Q: What does r²SCAN give for CeTm4N5 [No. 87]?
A: The Ce site magnetic moment without the 4f moments on Tm is 0.33 Bohr magnetons.